Simulation summary

compound, symmetry, theory, result
CsRb2AsF6, P21/c, r²SCAN, As–F nearest-neighbor distance 2.06 Å; Rb–F nearest-neighbor distance 2.78 Å; Cs–F nearest-neighbor distance 2.85 Å
tetragonal Be4MnSe5, "I-4, No. 82", r²SCAN, hole eff. mass (ab plane) 1.1 mₑ; hole mass parallel to the c-axis 1.5 mₑ
tetragonal Y5InGa2, "I4/mcm, No. 140", r²SCAN, absolute value of eQV_zz/h at the gallium nucleus 20.6 MHz; position of the highest-frequency peak in the gallium NQR spectrum 10.6 MHz
TiNi3Zn2, P-3m1, r²SCAN, elastic constant C11 290 GPa; elastic constant C12 132 GPa; elastic constant C13 96.2 GPa; elastic constant C33 327 GPa; elastic constant C44 47.8 GPa; elastic constant C14 42.9 GPa
tetragonal BaAcFeO4, "I4mm, No. 107", r2SCAN+U, electron mass m* in the basal (ab) plane 18 mₑ; electron m* (∥ c) 5.5 mₑ
monoclinic KSrVSe4, "P2_1/m, No. 11", r2SCAN+rVV10, V–Se nearest-neighbor distance 2.26 Å; Sr–Se nearest-neighbor distance 3.11 Å; K–Se nearest-neighbor distance 3.34 Å
Y3AlO6, Cmc21, r²SCAN, aluminum electric field gradient (V_zz) -1.41 ×10²¹ V/m²; electric field gradient asymmetry η at the aluminum nucleus 0.39; absolute value of eQV_zz/h at the aluminum nucleus 4.98 MHz; position of the highest-frequency peak in the aluminum NQR spectrum 1.45 MHz
KSeF5, Pnma, r²SCAN, Se–F nearest-neighbor distance 1.74 Å; K–F nearest-neighbor distance 2.77 Å
orthorhombic Ba2GeSi, "Amm2, No. 38", r²SCAN, nearest-neighbour Si–Si distance 2.45 Å; Ge–Si nearest-neighbor distance 2.60 Å; Ba–Si nearest-neighbor distance 3.41 Å; Ba–Ge nearest-neighbor distance 3.45 Å
triclinic Li7Nb12O24, "P-1, No. 2", r²SCAN, 4d-projected local density of states at the Fermi level per eV per niobium atom 0.39; 2p-projected local density of states at the Fermi level per eV per oxygen atom 0.054
tetragonal Ba2MgGa3Al4, "P-4m2, No. 115", r²SCAN, average volume per atom 23.5 Å³ per atom
Y2Au6In, P-3m1, r²SCAN, formation enthalpy -0.63 eV/atom
tetragonal IrPtGe4, "I4_1/amd, No. 141", r²SCAN, number of electrons in occupied 4p states per Ge atom 2.5; E_F-referenced center of mass of the occupied Ge 4p partial DOS -4.34 eV
CaAg5, F-43m, r²SCAN, plasma frequency ω_p 5.98 eV; r.m.s. Fermi speed 8.50 ×10⁵ m/s; bulk resistivity × electron mean free path 12.9 ×10⁻¹⁶ Ω m²
cubic La6Bi2ON, "Fm-3m, No. 225", r2SCAN+rVV10, small-sphere absorption in water over the 400–700 nm range 21 μm²/μm³; small-sphere absorption in water over the 700–1350 nm range 9.9 μm²/μm³
tetragonal ZnIn2Po4, "I-4, No. 82", r2SCAN+rVV10, E_hull 0.0 meV/atom; cohesive energy of the solid 2.69 eV/atom; theoretical density 7.45 g/cm3; energy of formation including the spin-orbit interaction -0.215 eV/atom